DFT results

silicon interfacial diffusion at the coincidence-lattice interface of Mo(110) against Ta-terminated WC-type TaN(0001), domain-matched at 15:14 surface unit cells, 0.4° twist, TaN carrying strains of 1.4% and -0.7% by GGA-PBEsol (remark: the same calculation in r2SCAN missed its lab check; an idealized interface; may depend on the cell's width) -> activation energy in the easiest direction minus the bulk value -0.08 eV, effective boundary activation energy with segregation, Q$_{gb}$ + E$_{seg}$, minus the bulk activation energy (lowest-Q direction) -0.43 eV
Ti diffusion along the (10$\bar{1}$2)[1$\bar{2}$10] symmetric tilt grain boundary in hcp Ru by RPBE (remark: the same calculation in r2SCAN missed its lab check; may depend on the cell's width) -> activation energy in the easiest direction minus the bulk value -1.26 eV, effective boundary activation energy with segregation, Q$_{gb}$ + E$_{seg}$, minus the bulk activation energy (lowest-Q direction) -1.63 eV
O diffusion along the metastable form of the coincidence interface of Mo(110) with two sheets of graphene, near-coincidence match of 16:22 surface cells, in-plane rotation 6.2°, misfit accommodated by straining graphene -0.1% and -2.6% by r2SCAN+rVV10 (remark: the same calculation in r2SCAN missed its lab check; an idealized interface; some host atoms leave their sites in the lowest form; the path in the bulk is nearly flat, and its top is unsure; the clean interface may be only metastable) -> activation energy in the easiest direction minus the bulk value 1.82 eV, effective boundary activation energy with segregation, Q$_{gb}$ + E$_{seg}$, minus the bulk activation energy (lowest-Q direction) -1.38 eV
Si diffusing along the Σ7 (321) grain boundary with symmetric tilt about [$\bar{1}$11] in face-centred cubic Rh by r²SCAN (remark: this method missed its lab check; may depend on the cell's width) -> activation energy in the easiest direction minus the bulk value -0.73 eV, effective boundary activation energy with segregation, Q$_{gb}$ + E$_{seg}$, minus the bulk activation energy (lowest-Q direction) -1.58 eV
GB diffusion of Mg in fcc Cu, Σ9 (221)[1$\bar{1}$0] symmetric tilt boundary by GGA-PBEsol (remark: the same calculation in r2SCAN missed its lab check; may depend on the cell's width) -> activation energy in the easiest direction minus the bulk value -1.00 eV, effective boundary activation energy with segregation, Q$_{gb}$ + E$_{seg}$, minus the bulk activation energy (lowest-Q direction) -1.36 eV
F diffusion along the Rh(111)/N-terminated TiN(111) coincidence interface, domain-matched at 16:13 surface unit cells, 13.9° twist, TiN carrying strains of -0.4% and -0.4% by GGA-PBEsol (remark: the same calculation in r2SCAN missed its lab check; an idealized interface; metastable, as the host can rebuild around the defect; some host atoms leave their sites in the lowest form) -> activation energy in the easiest direction minus the bulk value -0.23 eV, effective boundary activation energy with segregation, Q$_{gb}$ + E$_{seg}$, minus the bulk activation energy (lowest-Q direction) -1.86 eV
Re diffusion within the Σ5 symmetric tilt grain boundary with (310) boundary plane and [001] tilt axis in fcc Ir by r²SCAN (remark: this method missed its lab check; may depend on the cell's width; not relaxed in its magnetic state) -> activation energy in the easiest direction minus the bulk value -2.30 eV, effective boundary activation energy with segregation, Q$_{gb}$ + E$_{seg}$, minus the bulk activation energy (lowest-Q direction) -2.56 eV
W diffusion along the Σ19 (116)[1-10] symmetric tilt grain boundary in bcc Mo by GGA-PBEsol (remark: the same calculation in r2SCAN missed its lab check; may depend on the cell's width) -> activation energy in the easiest direction minus the bulk value -2.93 eV, effective boundary activation energy with segregation, Q$_{gb}$ + E$_{seg}$, minus the bulk activation energy (lowest-Q direction) -2.92 eV